{"compound": "m-HfO2", "system": "Lu-Zr pair (Lu_Hf–Zr_Hf), charge 0, spin 1/2, about C1 symmetry, nucleus: Zr with 7 O at 2.01 to 2.27 Å, part of the defect, 3.8 Å from the atom with the most spin", "method": "DD-PBE0 on HSE06 geometries", "remark": "the isotropic part is numerically unsure by about 3 MHz; the isotropic part lacks core polarization", "a_iso(⁹¹Zr) [MHz]": 0.38}